Simulation summary

Crystal	Space group	Case	Functional	Remark	Result
OH-terminated α-cristobalite SiO₂(101) bearing 4.9 single Si–OH groups per square nanometer	-	surface O atom (bonded to H, and to Xe of the adsorbate; accepting an H bond from O, donating an H bond to O; 1.4 Å above the adsorbate-free surface's top heavy atom) beside reacted XeF2 (split into FHOXe (with OH from the slab, with no bond to the surface) and F (on Si)), adsorbate coverage of 0.61 per nm²	r2SCAN on r2SCAN+rVV10 geometries	other products may be lower	ground-state partial charge on O from Bader analysis -1.09 e; Q_Bader of O (final state, incl. core-hole charge) -0.76 e
monoclinic zirconium oxide	-	Te_O, charge state 0, at the O site coordinated by 3 Zr at 2.05–2.16 Å	r2SCAN	-	mean Bader charge on 3 O atoms at 3.0 Å from the defect centre -1.34 e; atoms-in-molecules (AIM) charge of one oxygen atom 3.1 Å from the defect's center -1.31 e; atoms-in-molecules (AIM) charge of one oxygen atom 3.2 Å from the defect's center -1.31 e; atoms-in-molecules (AIM) charge of one zirconium atom 3.2 Å from the defect's center 2.65 e; atoms-in-molecules (AIM) charge of one zirconium atom 3.4 Å from the defect's center 2.65 e; atoms-in-molecules (AIM) charge of one oxygen atom 4.2 Å from the defect's center -1.35 e
cubic indium sesquioxide	-	nearest-neighbor Oᵢ–Oᵢ pair, charge -2, atom: O with 1 O at 1.50 Å and 2 In at 2.09 to 2.14 Å, part of the defect	r2SCAN	-	ground-state q_Bader(O) -0.72 e; shift in the QTAIM atomic charge of O from its value in the defect-free crystal 0.57 e
monoclinic HfO2	P21/c	Li on Hf's site, charge -1, atom: O with 1 O at 1.49 Å, 1 Li at 2.09 Å and 1 Hf at 2.15 Å, 2.1 Å from the defect	r2SCAN	-	ground-state q_Bader(O) -0.71 e; shift in the QTAIM atomic charge of O from its value in the defect-free crystal 0.58 e
α-aluminium oxide	No. 167	V_O, net charge -2 e	r2SCAN	leaves out electrons in basins with no nucleus	atoms-in-molecules (AIM) charge of one oxygen atom 2.8 Å from the defect's center -1.68 e; mean Bader charge on 3 O atoms at 2.9 Å from the defect centre -1.68 e; atoms-in-molecules (AIM) charge of one oxygen atom 3.0 Å from the defect's center -1.70 e; atoms-in-molecules (AIM) charge of one oxygen atom 3.1 Å from the defect's center -1.70 e; atoms-in-molecules (AIM) charge of one oxygen atom 3.9 Å from the defect's center -1.65 e; atoms-in-molecules (AIM) charge of one aluminum atom 4.4 Å from the defect's center 2.50 e
ordered Hf₀.₅Zr₀.₅O₂	No. 7	nearest-neighbor Oᵢ–Hᵢ pair, polar orthorhombic phase, Hf and Zr in alternate (001) planes, charge -3, atom: O with 3 Zr at 2.06 to 2.83 Å, 1 Hf at 2.08 Å and 5 O at 2.31 to 2.61 Å, part of the defect	r2SCAN	-	ground-state q_Bader(O) -1.25 e
ZnO (zinc(II) oxide)	-	Al_Zn, charge +1, atom: O with 1 Al at 1.79 Å and 3 Zn at 2.05 to 2.06 Å, 1.8 Å from the defect	r2SCAN	-	ground-state q_Bader(O) -1.44 e; shift in the QTAIM atomic charge of O from its value in the defect-free crystal -0.17 e
InGaZnO₄ (indium gallium zinc oxide)	No. 10	Re_Ga, Ga and Zn ordered in rows, charge +4, atom: O with 1 Re at 1.76 Å and 2 Zn at 2.17 Å, 1.8 Å from the defect	r2SCAN	-	ground-state q_Bader(O) -0.96 e
hexagonal La2O3	P-3m1	N on O's site next to a vacancy of O, charge -1, on the O site with 6 La at 2.73 Å and the O site with 4 La at 2.37 to 2.45 Å, atom: O with 6 La at 2.65 to 2.83 Å and 1 N at 3.25 Å, 3.3 Å from the defect	r2SCAN	leaves out electrons in basins with no nucleus	ground-state q_Bader(O) -1.44 e; shift in the QTAIM atomic charge of O from its value in the defect-free crystal 0.00 e
Ir(111), with a quarter layer of O in fcc hollows (2×2)	-	O atom (bonded to C, and to Ir of the surface) of intact adsorbed CF3COOH, coverage 0.98 per nm²	r2SCAN on r2SCAN+rVV10 geometries	at best metastable, as a reacted form is lower; a bond of the surface opens	ground-state partial charge on O from Bader analysis -1.07 e; Q_Bader of O (final state, incl. core-hole charge) -0.69 e; Bader electron gain ΔN of the adsorbate in response to core ionization (overestimates the transferred charge) 0.58
hydrogen-passivated Si(111) surface with one H per outermost Si atom	-	O atom (in C5H9O2; bonded to C, and to Si of the surface; accepting an H bond from O) of reacted acetylacetone (enol) (turned into C5H9O2 (with H from the slab, on Si)), adsorbate coverage of 0.87 per nm²	r2SCAN on r2SCAN+rVV10 geometries	other products may be lower	ground-state partial charge on O from Bader analysis -1.38 e; Q_Bader of O (final state, incl. core-hole charge) -0.82 e; Bader electron gain ΔN of the adsorbate in response to core ionization (overestimates the transferred charge) 0.20